Crystal	Case	Functional	Remark	Result
otherwise H-terminated Si(110)	band of the bend of SiH bonded to three Si (mixed with the bend of SiH bonded to Ge and two Si; 4 modes per cell) at the reacting site after the step Cl* + H* → HCl(g) (at two bonded surface atoms (Si-Cl and Ge-H)), 1.3 nm² surface cell	DFT-PBEsol	not checked against measurements; the product may have lower forms	infrared intensity (per cell, field normal to the surface) 2.5 km/mol
OH-terminated α-cristobalite SiO2(101) with 4.9 single Si-OH groups per nm²	band of the bend of OH bonded to Si (mixed with the Si-O stretch of OH bonded to Si; motion of the slab's own bonds; 4 modes per cell) at the reacting site before the step O-H* + SiMe2(NMe2)2 → O-SiMe2(NMe2)* + HNMe2, 1.6 nm² surface cell	DFT-PBEsol	not checked against measurements	infrared intensity (per cell, field normal to the surface) 85 km/mol
hydroxylated (0001) surface of α-Al2O3 at a bridging OH coverage of 15.3 nm⁻²	band of the bend of OH bonded to two Al (the highest in wavenumber of 3 such; 4 modes per cell) at the reacting site before the step O-H* + O-HfCl3* → (O)2HfCl2* + HCl (earlier: HfCl4 binds at O-H and loses Cl as HCl), 1.4 nm² surface cell	DFT-PBEsol	not checked against measurements; rough, from few k-points	infrared intensity (per cell, summed over both in-plane directions) 640 km/mol
(0001)-oriented β-Si3N4 with 6.0 NH2 and 6.0 NH surface species per nm²	band of the symmetric N-H stretch of weakly hydrogen-bonded NH2 bonded to Si (5 modes per cell) at the reacting site before the step Mo(CO)6 → Mo(CO)5* + CO, 1.5 nm² surface cell	DFT-PBEsol	not checked against measurements	infrared intensity (per cell, field normal to the surface) 11 km/mol